| crystal | system | method | remark | A$_{iso}$(¹³C) [MHz] | anisotropic ¹³C HFC A$_{aniso}$ (A∥ = A$_{iso}$ + 2A_aniso) [MHz] | ∫(ρ↑ − ρ↓) dV over the atom's Voronoi cell [electrons] | s contribution to the site's PAW-sphere spin magnetisation [electrons] | spin-up minus spin-down p occupation in the atom's PAW sphere [electrons] |
|---|---|---|---|---|---|---|---|---|
| beta-silicon carbide | H interstitial ($\mathrm{H_{i}}$), 3C polytype, charge 0, spin 1/2, about Cs symmetry, nucleus: C with 4 Si at 1.87 to 1.89 Å, 4.42 Å from the atom with the most spin, mean of 3 alike | HSE | this charge is never the stable one; the cell is far too small for this state | 31.1 | 0.28 | 0.007 | 0.004 | 0.002 |